DFT results

Within rev-vdW-DF2, the reaction Ru(dmpd)2* + O* → Ru(dmpd)* + CH3C(CH2)CHC(CH2)(CH3)O* on Ru(10-15) (dmpd: 2,4-dimethylpentadienyl) (remark: this method missed its lab check; a much lower path may exist; only an estimate, as no saddle converged) is found to have an E<sub>act</sub> vs. separately adsorbed reactants of 2.86 eV.

the Langmuir–Hinshelwood step cyclo[CCHCHCHCHCH](a) + O(a) → cyclo[CCCHCHCHCH](a) + OH(a) over Ir(211) was studied in RPBE//rev-vdW-DF2, where its E<sub>act</sub> vs. separately adsorbed reactants equals 1.63 eV.